First-principles data

Formula  Space group  Case  Method  Remark  Substitution energy E_sub [eV]
β-InSe  P63/mmc  C substituting for In, 1 in 16  SevenNet-l3i5+D3(BJ) (machine-learned potential)  -  4.42
MgIn2  I4/mmm  Pb substituting for Mg, 1 in 9  PBEsol  -  0.40
HfNiP2  #129  cobalt incorporated on the nickel sublattice, 1-in-8 replacement  MS1  doubtful: it includes the strain energy of another functional's geometry  -0.04
huntite (Mg3CaC4O12)  -  selenium incorporated on the oxygen sublattice (site 2 of 3), 1-in-24 replacement  r2SCAN  -  5.54
Na3B20  #10  fluorine incorporated on the boron sublattice (site 2 of 6), 1-in-40 replacement  LDA  doubtful: it includes the strain energy of another functional's geometry  0.37
SnGe2Si4  #1  arsenic incorporated on the tin sublattice (next to 1 Ge, 1 Si and 2 Sn), 1-in-4 replacement  mBEEF  doubtful: it includes the strain energy of another functional's geometry  -0.10
Tl9GdTe6  #87  cadmium incorporated on the thallium sublattice (9-fold site), 1-in-18 replacement  HSE06  doubtful: it includes the strain energy of another functional's geometry  0.68
WNb3Si2C6  #156  tantalum incorporated on the niobium sublattice (site 1 of 3), 1-in-9 replacement  TPSS  doubtful: it includes the strain energy of another functional's geometry  -0.36
Ag3RhCa4  #166  palladium incorporated on the rhodium sublattice, 1-in-4 replacement  BEEF-vdW  doubtful: it includes the strain energy of another functional's geometry  -0.60
AlZn2Ag4  #65  indium incorporated on the aluminum sublattice, 1-in-4 replacement  r2SCAN  -  0.25
L10 IrNb  -  calcium incorporated on the niobium sublattice, 1-in-16 replacement  r2SCAN  doubtful  1.93
Al2Ag2Y  #67  cadmium incorporated on the aluminum sublattice (5-fold site), 1-in-12 replacement  r2SCAN  -  0.71
NiSrGe3  #107  cobalt incorporated on the nickel sublattice, 1-in-5 replacement  r²SCAN+rVV10  -  0.51
CuInSiTe4  I-4  Zn substituting for Cu, 1 in 5  GAM  doubtful: it includes the strain energy of another functional's geometry  0.07
ZrHf3S5Se3  #156  bismuth incorporated on the hafnium sublattice (site 2 of 3), 1-in-9 replacement  PBEsol  doubtful: it includes the strain energy of another functional's geometry  4.94
GaIn5P2Sb4  #1  cadmium incorporated on the indium sublattice (site 3 of 5), 1-in-10 replacement  LDA  doubtful: it includes the strain energy of another functional's geometry  0.55
CdSiP2  I-42d  Gd substituting for Cd, 1 in 8  HSE06  doubtful: it includes the strain energy of another functional's geometry  -0.23
wurtzite AlN  #186  bismuth incorporated on the aluminum sublattice, 1-in-36 replacement  PET-OMat-S (machine-learned potential)  -  7.01
Zn2Hg3Te5  #8  gallium incorporated on the zinc sublattice, 1-in-6 replacement  LDA  doubtful: it includes the strain energy of another functional's geometry  0.85
AlHf4P  #124  yttrium incorporated on the hafnium sublattice, 1-in-16 replacement  PET-OMAD-S (machine-learned potential)  -  0.59
Sc6Al2O  Fm-3m  C substituting for O, 1 in 4  PBEsol  -  4.46
rhombohedral Ir3Te8  -  iodine incorporated on the tellurium sublattice (4-fold site), 1-in-32 replacement  vdW-DF2  doubtful: it includes the strain energy of another functional's geometry  0.38
LiO2Cl  -  S substituting for Cl in a sheet, 1 in 8  r2SCAN  -  -2.82
Cu2Hf  #191  silver incorporated on the copper sublattice, 1-in-24 replacement  HSE06  doubtful: it includes the strain energy of another functional's geometry  0.44
Cu4TeSe5  #59  bismuth incorporated on the selenium sublattice (next to 4 Cu), 1-in-20 replacement  vdW-DF3-opt2  doubtful: it includes the strain energy of another functional's geometry  0.96
C11b Cr2Al  I4/mmm  Lu substituting for Cr, 1 in 18  HSE06  -  1.98
Cu2GeS3  #44  arsenic incorporated on the sulfur sublattice (next to 3 Cu and 1 Ge), 1-in-15 replacement  MACE-MPA-0 (machine-learned potential)  -  0.94
wurtzite InP  P63mc  Al substituting for In, 1 in 24  PET-OMAD-S (machine-learned potential)  -  -0.65
Al3Cu2Ba  #63  zinc incorporated on the copper sublattice, 1-in-8 replacement  r2SCAN  -  0.27
grossite Al4CaO7  -  germanium incorporated on the oxygen sublattice (site 1 of 4), 1-in-28 replacement  rMS-RPBEl  doubtful: it includes the strain energy of another functional's geometry  8.59
AlZr5C2  #187  tin incorporated on the aluminum sublattice, 1-in-4 replacement  PET-MAD-S 1.6 (machine-learned potential)  -  -0.72
YB6  Pm-3m  N substituting for B, 1 in 48  LDA  doubtful: it includes the strain energy of another functional's geometry  1.47